First-principles data

Pd2Cd3In3 (space group Amm2) by DFT-r2SCAN -> Cd–neighbour distance averaged over the 3 closest atoms 2.844 Å